First-principles data

[HSE] orthorhombic W₂IrCu (space group Cmmm, orthorhombic): density of states within about 0.2 eV of the Fermi level = 0.435 states/eV per atom
[r²SCAN+rVV10] TiRh3 (space group Pm-3m): density of states within about 0.2 eV of the Fermi level = 0.870 states/eV per atom, mean Fermi velocity = 4.225 10⁵ m/s
[AM05+SOC] Co2Al3 (space group I4/mmm): density of states within about 0.2 eV of the Fermi level = 0.518 states/eV per atom, largest spin moment on one atom = 0.500 μB, largest orbital moment on one atom, in size = 0.024 μB
[HSE] ZrSn2Te6 (space group P-31m): density of states within about 0.2 eV of the Fermi level = 0.755 states/eV per atom
[r²SCAN+rVV10] trigonal ZnSbP (space group P3m1, trigonal), same cell size and shape as HgSbP: density of states within about 0.2 eV of the Fermi level = 0.304 states/eV per atom, mean Fermi velocity = 5.633 10⁵ m/s
[WC] cubic Nb₆ReAl (space group Pm3̄, cubic): density of states within about 0.2 eV of the Fermi level = 0.683 states/eV per atom
[HSE] orthorhombic Ni₂PtAl₃ (space group Cmmm, orthorhombic): density of states within about 0.2 eV of the Fermi level = 0.275 states/eV per atom
[HSE] W2Al (space group I4/mmm): density of states within about 0.2 eV of the Fermi level = 0.574 states/eV per atom, mean Fermi velocity = 4.820 10⁵ m/s, shear modulus (Hill average) = 106.3 GPa, Young's modulus (Hill average) = 277.0 GPa, elastic constant C11 = 369.6 GPa, elastic constant C12 = 185.8 GPa
[GGA-PBEsol] tetragonal La₂IrGaSb (space group P4/mmm, tetragonal), same cell size and shape as La₂CoGaSb: density of states within about 0.2 eV of the Fermi level = 0.431 states/eV per atom
[DFT-LDA] tetragonal La₂CdO₂ (space group I4/mmm, tetragonal), same cell size and shape as La₂ZnO₂: density of states within about 0.2 eV of the Fermi level = 0.592 states/eV per atom
[r²SCAN+rVV10] hexagonal Ba₂Zn₂SiPb (space group P6̄m2, hexagonal): density of states within about 0.2 eV of the Fermi level = 0.278 states/eV per atom
[MGGAC] hexagonal LaYPd₄Al₂ (space group P6̄m2, hexagonal): density of states within about 0.2 eV of the Fermi level = 0.530 states/eV per atom
[SOGGA] PbSn (space group R-3m): density of states within about 0.2 eV of the Fermi level = 0.195 states/eV per atom
[GGA-PBEsol] tetragonal KPt₂As₂ (space group I4/mmm, tetragonal), same cell size and shape as KCo₂As₂: density of states within about 0.2 eV of the Fermi level = 0.302 states/eV per atom, Drude plasma energy (mean over directions) = 3.761 eV, Drude plasma energy (in the basal plane) = 3.418 eV, Drude plasma energy (along c) = 4.367 eV, resistivity times mean free path, ρλ (mean over directions) = 21.70 10⁻¹⁶ Ω m², resistivity times mean free path, ρλ (in the basal plane) = 25.69 10⁻¹⁶ Ω m²
[HSE] tetragonal IrCoNi₂Si₂ (space group P4mm, tetragonal) (remark: doubtful: the run may have ended in a false, metastable or unconverged electronic or spin state): density of states within about 0.2 eV of the Fermi level = 0.197 states/eV per atom, spin polarisation near the Fermi level = -46.85 %
[DFT-LDA] tetragonal Ni₂C (space group I4/mcm, tetragonal): density of states within about 0.2 eV of the Fermi level = 0.413 states/eV per atom